Calculated properties

1. monoclinic In2Au3Ag2 (C2/m, #12): DFT (r2SCAN) minimum gold–indium bond distance d_min 2.77 Å, NN Au–Au separation 2.85 Å, minimum silver–gold bond distance d_min 2.90 Å